Compound, Space group, Case, Theory, Result
SnGeSi2O8, Cmm2, "-3% uniaxial strain along [100], other dimensions held", LDA, computed band gap E_g 2.2 eV
SnZnO2, P4mm, -, HSE06@PBE, computed band gap E_g 1.6 eV
MoWS2Se2, -, 2D form, PBE, electron affinity χ 4.0 eV
Rb, Im-3m, -, PBE+D3(BJ), average DOS within approximately ±0.2 eV of the Fermi level 0.890 states/eV per atom; ⟨v_F⟩ 7.295 10⁵ m/s